Calculated properties

A (010) slab of Al₃P₂Sb [Imm2, orthorhombic] (slab thickness = 12.1 Å) was studied in r²SCAN+D4, where its electron affinity equals 4.29 eV.